First-principles data

With r2SCAN, we obtain for Cu₂ZrGa in P6₃/mmc, #194 a calculated bandgap of 0.00 eV.

With optB86b-vdW, we obtain for Ge₂Te₃ in R3̄m, #166 a calculated bandgap of 0.00 eV.